Q: What does DFT (r2SCAN) give for ZnAl₂As₂Te (Cc)?
A: The shear modulus G is 37 GPa and the elastic modulus (E) is 93 GPa.

Task: estimate the DFT (r2SCAN) result for CoOs3Si4 (Im-3m).
Answer: shear modulus G 115 GPa and elastic modulus (E) 305 GPa

Task: estimate the r²SCAN+D4 result for BiCu₂SbS₄ (Pm).
Answer: shear modulus G 29 GPa and elastic modulus (E) 77 GPa

Task: estimate the DFT (r2SCAN) result for GdZr₆TaO₁₆ (P1).
Answer: shear modulus G 91 GPa and elastic modulus (E) 230 GPa

Q: What does DFT (r2SCAN) give for Ta16Au3C8Sb3 (Imm2)?
A: The shear modulus G is 91 GPa and the elastic modulus (E) is 238 GPa.

Q: What does DFT (r2SCAN) give for LaHf₂N₃ (P6₃/mmc)?
A: The shear modulus G is 124 GPa and the elastic modulus (E) is 308 GPa.

When CdSe (F-43m) is measured, the Young's modulus is 53 GPa (film, on GaSb (211)B substrate, nanoindentation). When CdSe (P63mc) is measured, the shear modulus is 15 GPa (polycrystal, 298 K).
Q: What does r²SCAN+rVV10 give for sphalerite-type CdSe?
A: The shear modulus G is 14 GPa and the elastic modulus (E) is 40 GPa.

Task: estimate the DFT (r2SCAN) result for MnTiN2 (I41/amd).
Answer: shear modulus G 141 GPa and elastic modulus (E) 347 GPa

Q: What does DFT (r2SCAN) give for Co2AlSi3 (Pn-3m)?
A: The shear modulus G is 75 GPa and the elastic modulus (E) is 197 GPa.

Task: estimate the DFT (PBEsol) result for Ca₃Al₂Ti₃O₁₂ (Ia-3d).
Answer: shear modulus G 73 GPa and elastic modulus (E) 185 GPa

Q: What does r²SCAN+rVV10 give for ilmenite-type TiSnO3 (R-3)?
A: The shear modulus G is 30 GPa and the elastic modulus (E) is 73 GPa.

Q: What does r²SCAN+rVV10 give for high-pressure δ-V₂O₅?
A: The shear modulus G is 71 GPa and the elastic modulus (E) is 182 GPa.

Task: estimate the DFT (r2SCAN) result for TcCu₄₈Ge₇ (Pmm2).
Answer: shear modulus G 47 GPa and elastic modulus (E) 128 GPa

Task: estimate the r²SCAN+rVV10 result for Hf₆Al₃Ge₄Si₃Te₂ (I-4m2).
Answer: shear modulus G 72 GPa and elastic modulus (E) 176 GPa

Task: estimate the DFT (r2SCAN) result for Ba6Hf4O13 (P4/mmm).
Answer: shear modulus G 71 GPa and elastic modulus (E) 175 GPa

Task: estimate the r²SCAN+U result for Li₄Mg₂Mn₂Sc₃AlO₁₂ (C2).
Answer: shear modulus G 95 GPa and elastic modulus (E) 234 GPa

Q: What does r²SCAN+rVV10 give for KYGeS3 (Pnma)?
A: The shear modulus G is 18 GPa and the elastic modulus (E) is 44 GPa.

Task: estimate the DFT (r2SCAN) result for Zr36Ni11PbN12 (Pmm2).
Answer: shear modulus G 82 GPa and elastic modulus (E) 211 GPa

Task: estimate the DFT (r2SCAN) result for NaCl-type ZrAs.
Answer: shear modulus G 68 GPa and elastic modulus (E) 173 GPa

Q: What does DFT (r2SCAN) give for ScAl7O12 (R3c)?
A: The shear modulus G is 141 GPa and the elastic modulus (E) is 354 GPa.

Task: estimate the r²SCAN+U result for MnSiO₃ (C2/c).
Answer: shear modulus G 46 GPa and elastic modulus (E) 119 GPa

Task: estimate the DFT (r2SCAN) result for Ti₂V₄C₅ (C2/m).
Answer: shear modulus G 177 GPa and elastic modulus (E) 425 GPa

Q: What does DFT (r2SCAN) give for TaNbC2 (P63/mmc)?
A: The shear modulus G is 221 GPa and the elastic modulus (E) is 541 GPa.

Q: What does r²SCAN+rVV10 give for ZnGa₂Se₂S₂ (C2)?
A: The shear modulus G is 30 GPa and the elastic modulus (E) is 75 GPa.